Computed values

CuAuTiMg (F-43m), at the lattice parameters of MgTiAuAg; r2SCAN+SOC; N(E) within ~0.2 eV of E_F 0.609 states/eV per atom; average v_F 3.504 10⁵ m/s
Na2GaF5 (P4/mmm); AK13; theoretical smallest valence-to-conduction band gap at the same k-point 8.252 eV
ScCuSe2 (P3m1); r2SCAN+SOC; atomic volume 24.7 Å^3/atom
wurtzite BeO (P63mc); DFT-HSE06; theoretical smallest valence-to-conduction band gap at the same k-point 9.586 eV; vs experimental value: band gap 10.5 eV (300 K, average over anisotropy)
SrZn2GaSn (Imm2); DFT-PBEsol; bulk modulus K 56 GPa
ordered Cs0.5K0.5AuF4 (Imm2); DFT-PBEsol (remark: without LO-TO splitting); ω_max(Γ) 589 cm-1
AgCuMgSnTe4 (I-4), +2% uniaxial strain along [001], other dimensions held; evGW0@r2SCAN; theoretical smallest valence-to-conduction band gap at the same k-point 0.581 eV
Sn2Al3RhTi3 (P-62m); DFT-PBEsol (remark: doubtful); basal-plane resistivity due to electron-phonon scattering at 300 K 193.4 μΩ-cm; c-axis electron-phonon resistivity at 300 K 359.7 μΩ-cm; λ 1.782; electronic mean free path at T = 300 K 1.019 nm